{"compound": "AgAs3Sn2", "space_group": "Cc, No. 9", "system": "electron carriers", "method": "r2SCAN with spin–orbit coupling", "remark": "The undoped crystal's own electrons and holes change the coefficient by 10 μV/K or more up to 10¹⁹ per cm³ at 300 K, up to 10²⁰ at 600 K and up to 10²⁰ at 900 K, and the second set's often at heavier doping and lower temperature too. Those values, of which some even have their sign reversed, hang on the overlap, and on giving electrons and holes the same relaxation time. r2SCAN can close a real gap. HSE06 gives these bands a gap of 0.04 eV", "Seebeck coefficient at 300 K (doping 1e+18 per cm³) [μV/K]": 10, "Seebeck coefficient at 300 K (doping 1e+19 per cm³) [μV/K]": -36, "Seebeck coefficient at 300 K (doping 1e+20 per cm³) [μV/K]": -72, "Seebeck coefficient at 300 K (doping 1e+21 per cm³) [μV/K]": -25}